| Compound | Space group | System | Method | Remark | Formation energy [eV] |
|---|---|---|---|---|---|
| GeHfO<sub>8</sub>SiZr | I-4, tetragonal | neutral Zr on the Hf site, 48-atom simulation cell, with respect to the elemental phases | PBEsol | doubtful | 0.34 |
| ZrNi2 | Fd-3m | neutral Zr vacancy, 24-atom cell, Ni-rich | MACE-MPA-0 (machine-learned potential) | - | -0.39 |
| GaIn<sub>2</sub>N<sub>3</sub> | P3m1, trigonal | neutral Ga vacancy (site 1 of 2), 36-atom simulation cell, with respect to the elemental phases | SevenNet-0+D3(BJ) (machine-learned potential) | - | 6.67 |
| Be<sub>3</sub>Cd<sub>3</sub>S<sub>5</sub>Se | P3m1, trigonal | neutral Be vacancy (site 3 of 3), 36-atom simulation cell, with respect to the elemental phases | PET-OMat-S (machine-learned potential) | - | 3.40 |
| Ba2ScTaO6 | P4/mmm | neutral Sc-on-Ba antisite, 30-atom cell, from the pure elements | MACE-MPA-0 (machine-learned potential) | - | -0.08 |
| Pb<sub>2</sub>S<sub>3</sub>Se<sub>3</sub>Sn<sub>4</sub> | Pm, monoclinic | neutral Se on the Pb site (next to 5 S and 1 Se), 24-atom simulation cell, with respect to the elemental phases | AM05 | doubtful: it includes the strain energy of another functional's geometry | 2.04 |
| AlCu<sub>2</sub>InO<sub>4</sub> | P-3m1, trigonal | neutral In on the Al site, 32-atom simulation cell, with respect to the elemental phases | PBEsol | - | 3.35 |
| C<sub>4</sub>HfMgOs<sub>2</sub> | P4mm, tetragonal | neutral Hf on the Mg site, 32-atom simulation cell, with respect to the elemental phases | r2SCAN | doubtful: it includes the strain energy of another functional's geometry | -3.17 |
| Mg<sub>4</sub>O<sub>5</sub>Zn | C2/m, monoclinic | neutral O vacancy (next to 4 Mg and 2 Zn), 30-atom simulation cell, with respect to the elemental phases | MACE-MPA-0 (machine-learned potential) | - | 5.91 |
| TaSi4C5 | P3m1 | neutral Si vacancy (site 2 of 4), 40-atom cell, from the pure elements | r2SCAN | - | 5.35 |
| Ag<sub>3</sub>I<sub>2</sub>Na<sub>3</sub>O<sub>2</sub> | P-4m2, tetragonal | neutral Ag vacancy (10-fold site), 30-atom simulation cell, with respect to the elemental phases | PBEsol | - | 0.71 |
| hexagonal diamond Si | P63/mmc | neutral H interstitial, 36-atom cell, from the pure elements | optB86b-vdW | doubtful: it includes the strain energy of another functional's geometry | 1.60 |
| CuMgSn | F-43m, cubic | neutral Mg on the Sn site, 24-atom simulation cell, with respect to the elemental phases | PET-OMAD-S (machine-learned potential) | - | 0.89 |
| GaInSe<sub>2</sub> | R3m, rhombohedral | neutral In interstitial, biaxially strained by -1.6% in the (0001) plane (ordered-cell indices), supercell of 28 atoms, chemical potentials of the pure elements | PET-OMat-S (machine-learned potential) | doubtful: it includes the strain energy of another functional's geometry | 2.07 |
| HfO<sub>8</sub>TiZr<sub>2</sub> | Pm, monoclinic | neutral O vacancy (site 4 of 8), 24-atom simulation cell, with respect to the elemental phases | r2SCAN | doubtful: it includes the strain energy of another functional's geometry | 5.02 |
| In2AlGaS6 | R3 | neutral Al-on-In antisite (site 2 of 2), 30-atom cell, from the pure elements | r2SCAN | doubtful: it includes the strain energy of another functional's geometry | -1.21 |
| GeSi<sub>4</sub>Sn | Imm2, orthorhombic | neutral Si vacancy (next to 2 Si and 2 Sn), 30-atom simulation cell, with respect to the elemental phases | PBE | - | 1.42 |
| C15 Rh<sub>2</sub>Y | - | neutral H interstitial defect, supercell size: 24 atoms, chemical potential limit: Y-rich | SevenNet-l3i5 (machine-learned potential) | - | -0.09 |
| AsGa<sub>2</sub>In<sub>3</sub>P<sub>4</sub> | Cm, monoclinic | neutral Ga vacancy (next to 4 P), 30-atom simulation cell, with respect to the elemental phases | PBE+D3(BJ) | doubtful: it includes the strain energy of another functional's geometry | 4.03 |
| Si7Ge | Cm | neutral Ge-on-Si antisite (site 7 of 7), 32-atom cell, Si-rich | MS2 | doubtful: it includes the strain energy of another functional's geometry | -0.20 |
| AlGaP<sub>2</sub> | P-4m2, tetragonal | neutral P on the Ga site, 32-atom simulation cell, with respect to the elemental phases | PBEsol | - | 2.50 |
| Br<sub>3</sub>Cs<sub>2</sub>I<sub>3</sub>Zr | R3m, rhombohedral | neutral Cs vacancy (site 2 of 2), 36-atom simulation cell, with respect to the elemental phases | LDA | doubtful: it includes the strain energy of another functional's geometry | 4.59 |
| S<sub>3</sub>TeW<sub>2</sub> | Imm2, orthorhombic | neutral W vacancy (site 3 of 3), 24-atom simulation cell, with respect to the elemental phases | PET-OMAD-S (machine-learned potential) | doubtful: it includes the strain energy of another functional's geometry | 5.57 |
| La<sub>2</sub>NiSb<sub>4</sub>Zn | P-4m2, tetragonal | neutral Sb on the Ni site, 32-atom simulation cell, with respect to the elemental phases | PBE | - | 2.24 |